Calculated properties

At the vdW-DF3-opt2 level, PdTe<sub>3</sub> [R-3m] shows a heat of formation of -0.21 eV/atom. According to DFT-r2SCAN, Rb3Au7 [Cmmm] has a heat of formation of -0.31 eV/atom. According to DFT-PBEsol, YHg2 [P-62m] has a heat of formation of -0.56 eV/atom. According to r2SCAN+U, TaVO<sub>5</sub> [Cc] has a heat of formation of -2.72 eV/atom.